First-principles data

At the r²SCAN shifted to the HSE06 gap level, calcium pentahydridoaluminate (CaAlH5) (space group P21/c) shows an E_onset (direct absorption, α = 1/μm) of 4.40 eV, a computed absorption onset relative to the band gap of 0.77 eV, an E_onset (direct absorption, α = 10/μm) of 4.90 eV, a direct-transition absorption coefficient α(589 nm) of 0.00 per μm and a photovoltaic efficiency limit of a 0.5 μm film from direct optical transitions of 0.0 %.